First-principles data

Crystal	Symmetry	Case	Functional	Result
CeCs4O4	C2/m	-	r²SCAN+rVV10	nearest-neighbour bond length d(Ce–O) 2.19 angstrom; nearest-neighbour bond length d(Cs–O) 2.73 angstrom
CrNiB3	Cmcm	(010) surface, ending in Ni over B	r²SCAN	γ_surf 2.0 J m-2
AgIn5Se8	P-42m	H at an interstitial site (H(i)), in the growth that favours it most	r²SCAN+rVV10 with HSE06 band edges	formation energy (charge +1, Fermi level at VBM) 0.25 eV; formation energy (charge 0, Fermi level at VBM) 1.41 eV; formation energy (charge -1, Fermi level at VBM) 2.81 eV
O5V2	Cc	vanadium-site Si (Si(V)), site 4a at 0 0.13 0	HSE06	(+/0) thermodynamic transition level above the valence band edge 0.53 eV; (+/0) thermodynamic transition level below the conduction band edge 2.45 eV; (0/-) thermodynamic transition level above the valence band edge 0.65 eV; (0/-) thermodynamic transition level below the conduction band edge 2.32 eV